First-principles data

We ran AM05 on a neutral missing silver atom (V_Ag) in Rb2AgBr3Cl (Amm2, No. 38) (relative to the pure elements, supercell of 28 atoms) and found that its E_f is 1.80 eV.
We ran N12 on SrLa2Ir6Si6 (Fmmm) (remark: doubtful: it includes the strain energy of another functional's geometry) and found that its enthalpy of formation is -1.06 eV per atom.
We ran rev-vdW-DF2 on AlGeTe3 (Cmc21, No. 36) and found that its enthalpy of formation is -0.19 eV per atom.
We ran PBEsol+DMFT on a (110)-oriented slab of Mg2ZrTi (thickness of about 8 Å, with substitution of the outermost Mg by Zn) and found that its long-time d-shell moment in the paramagnet (maximum over sites) is 0.510 μB, its largest instantaneous d-shell magnetic moment is 1.789 μB and its quasiparticle mass enhancement 1/Z is 1.174.
When Nb substituting for Ti (next to 3 C) in Ti5Al2C2N (R-3m) (1 in 20) is calculated with SOGGA (remark: doubtful: it includes the strain energy of another functional's geometry), the energy of substitution is 0.28 eV.
We ran PBEsol+DMFT on RuSn2 (I4/mcm, No. 140) and found that its long-time d-shell moment in the paramagnet (maximum over sites) is 0.135 μB and its largest instantaneous d-shell magnetic moment is 1.456 μB.
We ran hybrid DFT (HSE06) on a germanium substitutional on gallium (Ge_Ga) (next to 4 Sb) in In2Ga2PSb3 (Amm2, No. 38) (site fraction 1/8) and found that its calculated HOMO-LUMO gap is 0.000 eV.
We ran DFT (r2SCAN) on BaAu3Bi3 (P63/m) (remark: doubtful: it includes the strain energy of another functional's geometry) and found that its enthalpy of formation is -0.39 eV per atom.